A vacancy on the O sublattice (V(O)) in cubic yttrium(III) oxide (μ_tot(q = 0) = 0 μB, μ_tot(q = -1) = 1 μB) was studied in HISS + one-dimensional multiphonon theory with HSE06 coupling (remark: depends on where the coupling is taken; such values missed their lab check badly, and real capture can be far faster), where its direct nonradiative multiphonon electron capture cross section at room temperature, initial charge state 0 equals 2.1e-18 cm². Within HSE06 ΔSCF, a Si atom (bonded to 4 O at 1.60 to 1.63 Å; 1.1 Å into the amorphous SiO2 from the interface) in a stack of SiO2 on Si0.75Ge0.25(001) strained to Si (remark: atoms' shifts narrowly missed their lab check; one small model of the interface; the alloy is an ordered stand-in; the frozen core made Si's shifts 12% too large in test molecules; includes this model's interface dipole) is found to have a Si 2p chemical shift from the average binding energy in the bulk-like region of the Si0.75Ge0.25 of 3.62 eV. a free-standing (101) slab of polar orthorhombic (Pca21) HfO2 with 8 cation layers (polar axis along c, 1×2 cell, F⁻ adsorption on the positive face and F-for-O substitution on the negative face, 3 of each per 73 Å² cell) was studied in r2SCAN+rVV10 (remark: not checked against measurements), where its average nearest-neighbour bond length in cation plane 7 starting from the polarisation's positive face equals 2.118 Å and its average nearest-neighbour bond length in cation plane 8 starting from the polarisation's positive face equals 2.031 Å. Within r2SCAN with HSE06 band edges, a C-on-Ga substitution (C(Ga)) in ordered Ga0.125Al0.875N (Cm) (alloy with an ordered atomic arrangement) (remark: a charge may not be stable; this method missed its lab check on levels) is found to have a zero-phonon line for hole capture in charge state 0 of 3.79 eV, a dFC (hole capture, initial charge state 0) of 1.37 eV, an average vibrational quantum for hole capture by a center of charge 0 of 72 meV, a S (Huang–Rhys, lower bound) for h⁺ capture at q = 0 of 19.2, a classical hole capture barrier from the configuration coordinate diagram (initial charge 0) of 1.06 eV and a PL band width W(300 K) for hole capture by the 0 state of 0.79 eV. Within r2SCAN+rVV10, HF at the β-Si3N4(0001) surface with F and NH densities of 6.0 and 6.0 per nm² (adsorbed as the whole molecule, 0.67 per square nanometre) is found to have a closest H···F hydrogen-bonding contact from adsorbate F-H to the acceptor F of 1.66 Å and a largest Δd(F-H) on adsorption of 0.016 Å. a neutral N atom interacting with a neutral Pd atom in vacuum (lowest-energy electronic solution found, vs. two non-interacting atoms) was studied in scalar-relativistic CCSD(T) (remark: not checked against measurements), where its interaction potential at an internuclear distance of 0.45 Å equals 889.8 eV, its interaction potential at an internuclear distance of 0.5 Å equals 661.9 eV, its interaction potential at an internuclear distance of 0.6 Å equals 363.6 eV, its interaction potential at an internuclear distance of 0.7 Å equals 198.6 eV, its interaction potential at an internuclear distance of 0.8 Å equals 110.6 eV and its interaction potential at an internuclear distance of 0.9 Å equals 63.04 eV. Within CCSD(T)//ωB97X-D3(BJ), the gas-phase dissociative electron attachment e⁻ + n-Si4H10 → SiH3SiHSiH2SiH3⁻ + H (parent molecule: tetrasilane) (remark: not checked against measurements) is found to have a 0 K thermochemical limit for the reaction of 1.36 eV. Within transition-state theory on optB88-vdW//r2SCAN+rVV10, a full inhibitor layer of pyridine (bound by pyridine → pyridine*) on amorphous Al2O3 surface bearing 7.2 OH groups per nm² (A = 1.11 nm², θ = 0.9 molecules nm⁻²) (remark: r2SCAN+rVV10 missed its lab check on layers' densities and losses; one more molecule would fit; one patch of a glass that a learned potential made; the slab has a lower form) is found to have a log10 of the rate constant for non-dissociative desorption in s⁻¹ at 150 °C of 1.0, a log10 of the rate constant for non-dissociative desorption in s⁻¹ at 250 °C of 4.1, a log10 of the rate constant for non-dissociative desorption in s⁻¹ at 350 °C of 6.2 and a log10 of the rate constant for non-dissociative desorption in s⁻¹ at 450 °C of 7.7.